Simulation summary

crystal  case  functional  remark  result
cleavage of hydrogen from surface-bound CH3, with CH2 and H both staying adsorbed, on Ni2Al3(10-11) terminated by aluminum  -  rev-vdW-DF2  this method missed its lab check  activation energy (E_a) relative to the adsorbed reactant state 1.44 eV
SiH3CH3* → SiH2CH3* + H* on Si-terminated C54-TiSi2(111) with preadsorbed CH3CH(CH3)O at 4.4 nm⁻²  1.36 nm² of surface per periodic cell  r2SCAN+rVV10//rev-vdW-DF2  the same calculation in rev-vdW-DF2 missed its lab check on clean surfaces' barriers; the surface itself rearranges; the layer rearranges into a lower form than its reference; an adsorbed state may be short-lived; the layer has a lower arrangement that the search missed; the saddle has no imaginary mode on a rigid slab; counts from the reactant's rearranged layer; the top may be too high, as its layer is in a higher form than the reactant's; the search may have missed a lower arrangement of the layer; a reactant or product has no intact minimum  activation energy (E_a) relative to the adsorbed reactant state 1.17 eV
the reaction Ru(chd)(CO)3* → Ru(CO)3* + chd* on Ru(10-15) precovered with 5.9 O per nm²  1.69 nm² cell, chd: 1,3-cyclohexadiene  RPBE//rev-vdW-DF2  a ligand is bound by another atom than usual; the layer rearranges into a higher form than its reference, and a lower one may exist; an adsorbed state may be short-lived; the barrier may be far too high, as the path may not begin at the reactant's lowest pose; the search may have missed a lower arrangement of the layer; DFT didn't follow the whole path; the reactant is unbound in this method, so this means little  activation energy (E_a) relative to the adsorbed reactant state 1.29 eV
elementary step CC(O)O* + * → CO2* + C* on Ir(100)  -  RPBE//rev-vdW-DF2  -  activation energy (E_a) relative to the adsorbed reactant state 0.55 eV
ring-opening step cyclo[CCCHCHCCHCHCH]* -> CHCHCCCHCHCCH* on the Rh(100) surface  -  r2SCAN+rVV10//rev-vdW-DF2  the same calculation in rev-vdW-DF2 missed its lab check  activation energy (E_a) relative to the adsorbed reactant state 0.93 eV
the reaction Al(C2H5)(hfac)* → Al(hfac)* + C2H5* on Al/Cu-terminated η2-CuAl(001) (axes b < c < a)  hfac: hexafluoroacetylacetonate  rev-vdW-DF2  this method missed its lab check  activation energy (E_a) relative to the adsorbed reactant state 1.58 eV
MoO2Cl2* → MoOCl2* + O* on Mo(321) precovered with 7.2 Cl/nm²  1.11 nm² of surface per periodic cell  r2SCAN+rVV10//rev-vdW-DF2  the same calculation in rev-vdW-DF2 missed its lab check on clean surfaces' barriers; the layer rearranges into a higher form than its reference, and a lower one may exist  activation energy (E_a) relative to the adsorbed reactant state 0.49 eV; energy of the activated complex relative to the reactant in the gas phase -3.43 eV; difference in gas-referenced transition-state energy between the covered and clean surfaces (covered − clean) 3.13 eV
reaction Ni(CH3NC(CH3)NCH2)(Me-amd)* → Ni(Me-amd)* + CH3NC(CH3)NCH2* on Ni/Si-terminated NiSi(010) (axes b < a < c)  Me-amd: N,N'-dimethylacetamidinate  rev-vdW-DF2  this method missed its lab check; the surface itself rearranges; the path may rise further; only an estimate, as no saddle converged  activation energy (E_a) relative to the adsorbed reactant state 0.01 eV